At the MACE-MPA-0 (machine-learned potential) level, Mg3ScNi4 (space group P4/mmm) shows a formation energy of -0.2 eV/atom.
At the DFT-r2SCAN level, a Fe substitutional on Mn (site 1 of 2) in ZnMnSiO5 (space group P-1, triclinic) (substituted fraction x = 1/4) (remark: not the ground state) shows a net spin moment of the cell of 13 μB and a largest spin moment on one atom of 3.195 μB.
According to PET-MAD-S 1.6 (machine-learned potential), a neutral Mg vacancy defect (next to 1 In, 7 Mg and 5 Zn) in Mg3ZnIn (space group C2/m, monoclinic) (30-atom supercell, elemental reference states) has a formation energy of 0.7 eV.
At the SG4 level, LaPtSi2 (space group Cmcm, orthorhombic) shows a density of states within about 0.4 eV of the Fermi level of 0.373 states/eV per atom.
At the DFT-r2SCAN level, TiCu2Ga (space group Fm-3m) shows a formation energy of -0.3 eV/atom.
According to DFT-PBEsol, Pt4NiCo5 (space group Cmmm) has a calculated band gap of 0.0 eV.
At the DFT-PBEsol level, the (11-20) surface of AuAgCuIn (space group P3m1) (6.0 Å film) (remark: doubtful) shows a density of states within about 0.2 eV of the Fermi level of 0.370 states/eV per atom.
According to DFT-HSE06, a neutral C vacancy defect (site 2 of 2) in Zr8C3N4 (space group C2/m, monoclinic) (30-atom supercell, elemental reference states) (remark: doubtful: it includes the strain energy of another functional's geometry) has a formation energy of 1.7 eV.
According to DFT-r2SCAN, P substituting for O (site 1 of 3) in titanite-type CaGe2O5 (space group C2/c) (1 in 20) has a calculated widest gap near the Fermi level of 1.497 eV and a calculated gap between filled and empty levels of 1.497 eV.
At the HISS level, the (100) surface of Si7C (space group I-42m) (10.3 Å film) shows an ionization potential of 5.2 eV.
According to DFT-r2SCAN, Yb2CdS4 (space group I41/amd, tetragonal) has a lattice constant a of 7.864 Å and a lattice constant c of 11.12 Å.
According to DFT-PBEsol, Cu substituting for Mg in MgCdZn2Se4 (space group I-42m) (1 in 5) (remark: doubtful: the moment doesn't fit the electron count, so bands are partly filled on this k-mesh) has a net spin moment of the cell of 0.847 μB and a largest spin moment on one atom of 0.229 μB.
According to DFT-HSE06, Rb2RuCl5Br (space group I4mm) has a magnetic moment of 0.2 μB/atom.
At the DFT-PBEsol level, a (11-20) film of BaSrPtSi (about 11 Å thick (on the ordered crystal's own axes), with K for the outermost Ba) shows a work function of 2.7 eV.
According to DFT-PBEsol, Cs2IBr3F2 (space group I4mm) has a formation energy of -1.5 eV/atom.
According to DFT-PBEsol, the (110) face of InAlS2 (space group C2/m, monoclinic) (5.1-Å-thick slab) has a surface energy of 0.2 J/m2.
According to r2SCAN+D3(BJ), a two-dimensional crystal of BaBi2O4 (space group R-3m, rhombohedral) (number of layers: 2) has a hole mass (harmonic mean over directions) of 0.847 m_e.
At the DFT-PBEsol level, a neutral Sn vacancy defect (site 1 of 4) in Sn4Ge4SeTe7 (space group P1, triclinic) (32-atom supercell, elemental reference states) shows a formation energy of 0.6 eV.
According to DFT-r2SCAN, Ga substituting for Si (next to 7 Hf, 1 Ni and 1 Si) in Hf3NiSi3 (space group C2/m) (1 in 18) has a substitution energy of 0.7 eV.
According to DFT-r2SCAN, a neutral Bi vacancy defect in Zr2BiO2 (space group I4/mmm, tetragonal) (25-atom supercell) has a density of states within about 0.4 eV of the Fermi level of 0.386 states/eV per atom.
At the optB88-vdW level, a Ta substitutional on Mo (site 2 of 3) in WMo2Pt (space group Amm2, orthorhombic) (substituted fraction x = 1/16) shows a density of states within about 0.4 eV of the Fermi level of 0.856 states/eV per atom.
According to HISS, In substituting for Sc in ScZrTe (space group P4/nmm) (1 in 8) has a density of states within about 0.4 eV of the Fermi level of 0.565 states/eV per atom.
According to OFR2, Cu5AlP (space group P4/mmm, tetragonal) has a density of states within about 0.4 eV of the Fermi level of 0.306 states/eV per atom.
At the DFT-r2SCAN level, a neutral Al vacancy in LaMn2Al2C (space group P4/mmm) (24-atom cell, from the pure elements) (remark: doubtful: the cell may not be fully relaxed) shows a formation energy of 1.1 eV.